Simulation summary

Calculations on Cs₂InI₅ [P4/mmm, #123] with LDA yield a mean atomic volume of 46.4 Å³/atom. With PBEsol, we obtain for BaV₃O₈ [C2/m, #12] a mean atomic volume of 15.0 Å³/atom. Calculations on H₃CdSBr₃ [P1, #1] with HSE06+D3(BJ) yield a calculated Eg^dir of 3.618 eV. With vdW-DF2, we obtain for In₅Ga₂PSb₆ [R3m, #160] (+2% biaxial strain in the (0001) plane) a strain energy of 5.638 meV per atom and a mean in-plane stress σ∥ (positive = tensile) of 1.216 GPa. Calculations on NbWMo₂ [Fm3̄m, #225] (on the lattice of NbWCr2) with optB86b-vdW yield an electronic DOS in a window of about ±0.2 eV centered on the Fermi energy of 0.485 states/eV per atom. Calculations on Y₂ScGaN₄ [C2, #5] with r2SCAN yield a calculated bandgap energy of 1.02 eV. Calculations on PdAuSb₄ [P4/mmm, #123] with PBEsol yield an elastic constant C33 of 128.4 GPa, an elastic constant C44 of 11.29 GPa, a Poisson's ratio (Voigt–Reuss–Hill average) of 0.418, a polycrystalline longitudinal sound velocity of 3.560 km/s, a transverse acoustic velocity vT in polycrystalline form of 1.333 km/s and an elastic-constant Debye temperature TD of 154.9 K. Calculations on a sheet of Ge2S3Te with HSE06 (remark: doubtful) yield an E_vac − EF of 5.25 eV. With HISS, we obtain for Ru₂Co₃PtAl₆ [P4/mmm, #123] (remark: doubtful) a mean atomic volume of 13.1 Å³/atom. Calculations on TiZr₂S₅Se [Cm, #8] with r²SCAN+rVV10 yield a hole eff. mass (directional harmonic avg.) of 0.310 m₀. With PBEsol, we obtain for ScGa2AlN4 [Pm] (+4.5% shear strain between [100] and [010]) (remark: doubtful) a hole eff. mass (directional harmonic avg.) of 0.729 m₀. With evGW0@r²SCAN, we obtain for CdHgZn4Se6 [P3m1] a calculated bandgap energy of 1.23 eV. With HSE06, we obtain for LiCuAg₃Zn₄ [Imm2, #44] a calculated bandgap energy of 0.00 eV. Calculations on Cs₂Ag₂ZrSe₄ [C222, #21] with LDA yield an E_form of -1.01 eV/atom. With r2SCAN, we obtain for CuAgC₄N₆ [Amm2, #38] a mean atomic volume of 13.8 Å³/atom. With LDA, we obtain for BaSrCl4 [P4/mmm] (remark: doubtful) a hole eff. mass (directional harmonic avg.) of 0.956 m₀. With PBEsol, we obtain for Cu₂CdSnO₄ [Imm2, #44] (remark: not the ground state; doubtful) a mean atomic volume of 15.4 Å³/atom. With HSEsol, we obtain for CuAgGeS3 [Cm] (-0.75% biaxial strain in the (001) plane) a calculated bandgap energy of 0.63 eV. With AM05, we obtain for CsRbH2 [P4/mmm] a minimum optical phonon frequency ω_min at the Γ point (imaginary modes negative) of 25.28 1/cm. Calculations on RbRuS₂ [C2/c, #15] (at 3 GPa) with PBEsol yield a mean atomic volume of 22.6 Å³/atom. With HSE06, we obtain for CsLiTeBr₄Cl₂ [C2, #5] (at 4 GPa) an electron band mass of 0.83 m₀. With rVV10, we obtain for C₈H₆I₂N₂ [Pca2₁, #29] a bulk modulus B of 11 GPa. Calculations on BaSrGa₂ [P1̄, #2] (P-1 order with 67% unlike pairs) with PET-MAD-S 1.6 (machine-learned potential) (remark: doubtful: the cells may differ in a second way, such as a distortion that only some of them made, so their differences needn't come from the stated change) yield a mean atomic volume of 36.4 Å³/atom. Calculations on S [P2₁/c, #14] with revM06 yield a calculated Eg^dir of 5.069 eV.